DFT results

With r²SCAN, we obtain for Si: silicon with 1 N and 1 H added, and 3 Si removed, in charge state −2, structure 47e466 an energy from the start of -1.98 eV. With PBEsol, we obtain for HfO2: monoclinic HfO2 with 3 C and 1 Ti added, and 1 Hf and 1 O removed, in charge state +2, structure 7afe04 an energy from the start of -2.27 eV. With PBEsol, we obtain for GaN defect structure 238781 (atoms added: 1 F, 1 Mg and 2 H, atoms removed: 1 Ga and 1 N, charge: +1) an energy from the start of -2.05 eV. With r²SCAN, we obtain for BN: monolayer hexagonal BN with 3 C added and 2 N removed, structure 4d976c an energy from the start of -0.17 eV.